Computed values

According to r2SCAN, ZrTcO4 in I41md, #109 has a stabilization energy of the lowest collinear or noncollinear state relative to the ferromagnet of 97 meV per magnetic atom. At the r2SCAN+U+rVV10 level, Mn3Fe4F18 in I-43m shows a stabilization energy of the lowest collinear or noncollinear state relative to the ferromagnet of 63 meV per magnetic atom.